SevenNet-l3i5 (machine-learned potential) predicts that FeCo8 (space group I4/mmm) (+1% uniaxial strain along [110]) has a mean atomic volume of 11.0 Å^3/atom.
r²SCAN gives MgCd3SeTe3 (space group Amm2) a mean atomic volume of 33.2 Å^3/atom.
GGA-PBEsol gives SnSi8C (space group R3m) (at 6 GPa) a mean atomic volume of 18.1 Å^3/atom.
r²SCAN predicts that RaCrF6 (space group R-3m) has a mean atomic volume of 14.6 Å^3/atom.